{"compound": "P6_3/mmc Ti2GaC(0001) grown on F-43m GaP(110)", "method": "r²SCAN+rVV10", "remark": "this method failed a lab check: work of separation", "interfacial work of separation [J m⁻²]": 3.45}
{"compound": "Cmcm Ta3N5(001) grown on I4_1/amd TiO2(101)", "method": "r²SCAN+rVV10", "interfacial work of separation [J m⁻²]": 1.71, "smallest cross-interface atomic separation [angstrom]": 2.06, "interfacial dipole energy [eV]": -1.02}